DFT results

| compound | case | method | remark | result |
|---|---|---|---|---|
| amorphous InGaZnO$_{4}$ | O atom (bonded to 2 In, 1 Ga and 1 Zn; 3.26 Å from the defect) at interstitial H (charge +1; as a hydroxyl; nearest metals Zn at 2.5 Å, Ga at 2.5 Å, In at 2.6 Å, In at 3.4 Å and In at 3.4 Å) | HSE06 on r2SCAN geometries | such values missed their lab check; a learned potential made the glass | quadrupole coupling C_Q of ¹⁷O -3.80 MHz |
| a-InGaZnO (In:Ga:Zn = 2:3:1) | O atom (bonded to 2 In and 2 Zn; 2.55 Å from the defect) at interstitial H (charge -1; as H on metal; nearest metals In at 1.8 Å, Ga at 1.8 Å, Zn at 2.8 Å, Ga at 3.0 Å and In at 3.1 Å) | HSE06 on r2SCAN geometries | such values missed their lab check; a learned potential made the glass; usually not the lowest form at this charge | quadrupole coupling C_Q of ¹⁷O 1.22 MHz |
| amorphous In-Ga-Zn oxide (In:Ga:Zn = 1:3:2) | O atom (bonded to 2 Ga and 1 Zn; 2.94 Å from the defect) at an O vacancy holding one H (charge -1; as H on metal; the missing O was bonded to 2 Ga and 1 Zn; nearest metals Zn at 1.2 Å, Ga at 1.8 Å, Ga at 2.2 Å, Zn at 3.1 Å and Zn at 3.6 Å) | HSE06 on r2SCAN geometries | such values missed their lab check; a learned potential made the glass; metals trap two of the electrons, and in HSE06 such forms are almost never as stable as charge +1; includes a lasting rearrangement of the glass | quadrupole coupling C_Q of ¹⁷O 4.46 MHz |
| amorphous In-Zn oxide (In:Zn = 1:3) | O atom (bonded to 4 Zn; 3.55 Å from the defect) at an O vacancy (charge +2; the missing O was bonded to 2 In and 2 Zn; nearest metals In at 2.2 Å, Zn at 2.5 Å, Zn at 2.5 Å, In at 2.7 Å and In at 3.2 Å) | LAK on r2SCAN geometries | such values missed their lab check; a learned potential made the glass | quadrupole coupling C_Q of ¹⁷O 4.68 MHz |
| a-InZnO (In:Zn = 1:1) | O atom (bonded to 2 In and 2 Zn at 2.03 to 2.21 Å), defect-free quenched configuration #1 | LAK on r2SCAN geometries | such values missed their lab check; a learned potential made the glass | quadrupole coupling C_Q of ¹⁷O 2.20 MHz |
| a-InGaZnO (In:Ga:Zn = 2:1:2) | O atom (bonded to 1 In and 2 Ga at 1.86 to 2.15 Å), defect-free quenched configuration #1 | LAK on r2SCAN geometries | such values missed their lab check; a learned potential made the glass | quadrupole coupling C_Q of ¹⁷O 3.72 MHz |
| amorphous In-Ga-Zn oxide (In:Ga:Zn = 4:2:3) | O atom (bonded to 1 In, 1 Ga and 1 Zn at 1.85 to 2.18 Å), defect-free, quenched sample 4 | r2SCAN | such values missed their lab check; a learned potential made the glass | quadrupole coupling C_Q of ¹⁷O 4.75 MHz; field-gradient asymmetry η 0.79 |
| a-InGaZnO (In:Ga:Zn = 1:1:2) | O atom (bonded to 2 In and 2 Zn at 1.92 to 2.30 Å), defect-free quenched configuration #6 | HSE06 on r2SCAN geometries | such values missed their lab check; a learned potential made the glass | quadrupole coupling C_Q of ¹⁷O -2.45 MHz |
| a-InGaZnO (In:Ga:Zn = 2:2:1) | O atom (bonded to 1 In and 2 Ga; 2.78 Å from the defect) at interstitial H (charge -1; as a hydroxyl; nearest metals Zn at 2.5 Å, Ga at 2.5 Å, In at 2.8 Å, Zn at 2.8 Å and In at 3.0 Å) | r2SCAN | such values missed their lab check; a learned potential made the glass; metals trap two of the electrons, and in HSE06 such forms are almost never as stable as charge +1 | quadrupole coupling C_Q of ¹⁷O 5.52 MHz; field-gradient asymmetry η 0.25 |
| a-GaZnO (Ga:Zn = 1:2) | O atom (bonded to 2 Ga and 1 Zn at 1.89 to 1.92 Å), defect-free quenched configuration #1 | r2SCAN | such values missed their lab check; a learned potential made the glass | quadrupole coupling C_Q of ¹⁷O -3.31 MHz; field-gradient asymmetry η 0.76 |
| a-InGaZnO (In:Ga:Zn = 1:2:1) | O atom (bonded to 1 Ga and 2 Zn; 3.42 Å from the defect) at an O vacancy holding two H (charge +2; as one H on metal and a hydroxyl; the missing O was bonded to 1 Ga and 3 Zn; nearest metals Zn at 1.8 Å, Zn at 1.9 Å, Zn at 2.1 Å, Ga at 2.4 Å and In at 3.4 Å) | r2SCAN | such values missed their lab check; a learned potential made the glass; the sign means little, as η is near 1 | quadrupole coupling C_Q of ¹⁷O 3.01 MHz; field-gradient asymmetry η 0.91 |
| a-InGaZnO (In:Ga:Zn = 3:1:1) | O atom (bonded to 2 Ga at 1.78 to 1.80 Å), defect-free quenched configuration #3 | HSE06 on r2SCAN geometries | such values missed their lab check; a learned potential made the glass; the sign means little, as η is near 1 | quadrupole coupling C_Q of ¹⁷O -5.32 MHz |
| amorphous In-Ga-Zn oxide (In:Ga:Zn = 10:1:1) | O atom (bonded to 2 In and 1 Ga; 2.78 Å from the defect) at an O vacancy holding one H (charge -1; as H on metal; the missing O was bonded to 3 In; nearest metals In at 2.1 Å, In at 2.1 Å, In at 3.1 Å, In at 3.6 Å and Ga at 3.7 Å) | HSE06 on r2SCAN geometries | such values missed their lab check; a learned potential made the glass; it may ionize in a larger cell; metals trap two of the electrons, and in HSE06 such forms are almost never as stable as charge +1; includes a lasting rearrangement of the glass | quadrupole coupling C_Q of ¹⁷O 5.85 MHz |
| amorphous In$_{2}$O$_{3}$ | O atom (bonded to 3 In; 3.08 Å from the defect) at an O vacancy (charge +2; the missing O was bonded to 4 In; nearest metals In at 2.2 Å, In at 2.4 Å, In at 2.4 Å, In at 2.7 Å and In at 4.0 Å) | LAK on r2SCAN geometries | such values missed their lab check; a learned potential made the glass | quadrupole coupling C_Q of ¹⁷O 4.31 MHz |
| a-InGaZnO (In:Ga:Zn = 2:1:1) | O atom (bonded to 3 In and 1 Zn; to 3 In without the defect; 2.88 Å from the defect) at interstitial H (charge -1; as H on metal; nearest metals Zn at 1.7 Å, In at 1.9 Å, In at 2.6 Å, Zn at 2.7 Å and In at 3.0 Å) | r2SCAN | such values missed their lab check; a learned potential made the glass; usually not the lowest form at this charge | quadrupole coupling C_Q of ¹⁷O 3.69 MHz; field-gradient asymmetry η 0.79 |
| a-InGaO (In:Ga = 3:1) | O atom (bonded to 4 In at 2.15 to 2.24 Å), defect-free quenched configuration #4 | r2SCAN with semicore states | such values missed their lab check; a learned potential made the glass | quadrupole coupling C_Q of ¹⁷O 1.86 MHz |